Simulation summary

RPBE predicts that an O vacancy near the interface of SiO2 on Si0.75Ge0.25(001) strained to Si (5.7 Å into the amorphous SiO2 from interface 1, total charge 0, reaction: Si-Si + HCl → Si-Cl + H-Si) (remark: one path at one site in one model; an end point may not be fully relaxed; may include a change elsewhere in the stack; the reactants have a lower arrangement; not checked against measurements) has an energy change from the isolated neutral site and gaseous HCl to the initial state of 0.76 eV.